Simulation summary

[DFT-HSE06] α-Al2O3 (#167), Mg_Al–Vac_O, charge 0, spin 1/2, about C1 symmetry, nucleus: Al with 5 O at 1.79 to 1.98 Å, 3.72 Å from the atom with the most spin (remark: the isotropic part lacks core polarization): ²⁷Al principal hyperfine constant Aii (smallest in magnitude) = 28.3 MHz, intermediate-magnitude principal component of A(²⁷Al) = 28.4 MHz, ²⁷Al principal hyperfine constant Aii (largest in magnitude) = 46.1 MHz
[DFT-HSE06] wurtzite AlN (P63mc), C on N's site next to a vacancy of N, charge -1, spin 1/2, about Cs symmetry, nucleus: Al with 3 N at 1.89 to 1.91 Å, 3.07 Å from the atom with the most spin (remark: the isotropic part lacks core polarization): ²⁷Al principal hyperfine constant Aii (smallest in magnitude) = 175 MHz, intermediate-magnitude principal component of A(²⁷Al) = 179 MHz, ²⁷Al principal hyperfine constant Aii (largest in magnitude) = 220 MHz